Simulation summary

We ran r2SCAN on Ba₂Nb₂O₇ (space group C2/m) (+1.5% [010] uniaxial strain) and found that its longest O–X distance (X = first-shell neighbor) is 1.933 Å and its ⟨ε⊥⟩ is -0.573 %. We ran r2SCAN on ZnTiO3 (space group P-1) and found that its longest O–X distance (X = first-shell neighbor) is 2.183 Å. We ran HSE06 on Sr2Sc3InO8 (space group Cm) (+2.25% biaxial strain in the (100) plane) and found that its longest O–X distance (X = first-shell neighbor) is 2.318 Å and its (100) out-of-plane strain is -1.760 %. When R-Nb2O5 (space group C2/m) (+3.6% shear strain between [010] and [001]) is calculated with r2SCAN, the longest O–X distance (X = first-shell neighbor) is 2.198 Å. When SrO2 (space group Cmcm) (+1.5% uniaxial strain along [001]) is calculated with r2SCAN, the longest O–X distance (X = first-shell neighbor) is 1.495 Å and the ⟨ε⊥⟩ is -0.350 %. We ran r2SCAN on Ca₂CuO₃ (space group Immm) (+0.5% [001] uniaxial strain) and found that its longest O–X distance (X = first-shell neighbor) is 1.945 Å and its ⟨ε⊥⟩ is -0.147 %. When brownmillerite-type Sr₂In₂O₅ is calculated with r2SCAN, the longest O–X distance (X = first-shell neighbor) is 2.655 Å. We ran r2SCAN on paramontroseite VO2 (space group Pnma) (-1.2% biaxial strain in the (010) plane) and found that its longest O–X distance (X = first-shell neighbor) is 2.078 Å and its (010) out-of-plane strain is 0.213 %. We ran r2SCAN on post-perovskite MgGeO3 (space group Cmcm) (+2.25% uniaxial strain along [010]) and found that its longest O–X distance (X = first-shell neighbor) is 2.044 Å and its ⟨ε⊥⟩ is -0.306 %. When WO₃ (space group Pbcm) (+0.75% [100] uniaxial strain) is calculated with HSE06, the longest O–X distance (X = first-shell neighbor) is 1.886 Å. We ran r2SCAN on CaSbO2Cl (space group P21/m) (+1% biaxial strain in the (001) plane) and found that its longest O–X distance (X = first-shell neighbor) is 2.197 Å and its (001) out-of-plane strain is -0.700 %. When Pb₃O₄ (space group Pbam) (+1.5% [010] uniaxial strain) is calculated with r2SCAN, the longest O–X distance (X = first-shell neighbor) is 2.547 Å and the ⟨ε⊥⟩ is -0.299 %. We ran r2SCAN on In₅GaAl₂O₁₂ (space group P1) (biaxially strained by +3% in the (100) plane) (remark: doubtful: the result may have an error that comes from the set-up or the analysis) and found that its longest O–X distance (X = first-shell neighbor) is 2.379 Å. We ran r2SCAN on Nb₂MoO₈ (space group P1) (biaxially strained by +2.4% in the (001) plane) and found that its longest O–X distance (X = first-shell neighbor) is 2.139 Å and its (001) out-of-plane strain is -1.640 %. When AlGaSb₂O₈ (space group P2) (biaxially strained by +1% in the (001) plane) is calculated with r2SCAN, the longest O–X distance (X = first-shell neighbor) is 2.079 Å and the (001) out-of-plane strain is -0.684 %. When InNbO4 (space group P2/c) (at 8 GPa) is calculated with HSE06, the longest O–X distance (X = first-shell neighbor) is 2.126 Å and the relative volume change is -3.919 %. We ran r2SCAN on LaLuO₃ (space group Pnma) (-2% [100] uniaxial strain) and found that its longest O–X distance (X = first-shell neighbor) is 2.520 Å and its ⟨ε⊥⟩ is 0.644 %. We ran r2SCAN on β-Ga2O3 (space group C2/m) (-1% biaxial strain in the (001) plane) and found that its longest O–X distance (X = first-shell neighbor) is 2.061 Å and its (001) out-of-plane strain is 0.658 %. When B-V2O5 (space group C2/c) (+4.5% biaxial strain in the (010) plane) is calculated with r2SCAN, the longest O–X distance (X = first-shell neighbor) is 1.818 Å and the (010) out-of-plane strain is -3.099 %. We ran r2SCAN on SrHfV₂O₈ (space group C2/m) (+0.75% [001] uniaxial strain) and found that its longest O–X distance (X = first-shell neighbor) is 1.752 Å and its ⟨ε⊥⟩ is -0.215 %. We ran r2SCAN on Bi₂In₂S₅O (space group P1) (biaxially strained by -2.25% in the (010) plane) and found that its longest O–X distance (X = first-shell neighbor) is 2.309 Å and its (010) out-of-plane strain is 2.854 %. We ran r2SCAN on B-Ta₂O₅ (space group C2/c) (biaxially strained by -1.5% in the (001) plane) and found that its longest O–X distance (X = first-shell neighbor) is 2.177 Å and its (001) out-of-plane strain is 1.195 %. We ran r2SCAN on Sr2MnO3 (space group Immm) (-0.5% uniaxial strain along [010]) and found that its longest O–X distance (X = first-shell neighbor) is 1.961 Å and its ⟨ε⊥⟩ is 0.126 %. When Ca₄Bi₆O₁₃ (space group Amm2) (pressurized to 15 GPa) is calculated with HSE06, the longest O–X distance (X = first-shell neighbor) is 2.416 Å and the relative volume change is -14.51 %. When wolframite-type MgMoO₄ (biaxially strained by -1.2% in the (001) plane) is calculated with r2SCAN, the longest O–X distance (X = first-shell neighbor) is 2.166 Å and the (001) out-of-plane strain is 0.846 %. When CaCl2-type PtO₂ (-4.5% [001] uniaxial strain) is calculated with HSE06, the longest O–X distance (X = first-shell neighbor) is 1.993 Å and the ⟨ε⊥⟩ is 1.486 %. We ran PBEsol on Cu₂CoCrO₄ (space group C2/m) (biaxially strained by +2.4% in the (001) plane) and found that its longest O–X distance (X = first-shell neighbor) is 1.978 Å and its (001) out-of-plane strain is -1.406 %. We ran r2SCAN on La2SeO5 (space group Aem2) (at 4 GPa) and found that its longest O–X distance (X = first-shell neighbor) is 2.365 Å and its relative volume change is -5.563 %. When Ca₂MgO₃ (space group Immm) (pressurized to 4.5 GPa) is calculated with r2SCAN, the longest O–X distance (X = first-shell neighbor) is 2.387 Å and the relative volume change is -3.256 %. When MgZn3O4 (space group Cmmm) is calculated with r2SCAN, the longest O–X distance (X = first-shell neighbor) is 2.152 Å. When CaAl₂O₄ (space group P2₁/m) (biaxially strained by -1.6% in the (001) plane) is calculated with HSE06, the longest O–X distance (X = first-shell neighbor) is 1.984 Å and the (001) out-of-plane strain is 0.805 %. We ran HSE06 on Ag₂ZnSiO₄ (space group Pc) (-1% [001] uniaxial strain) and found that its longest O–X distance (X = first-shell neighbor) is 1.641 Å and its ⟨ε⊥⟩ is 0.401 %.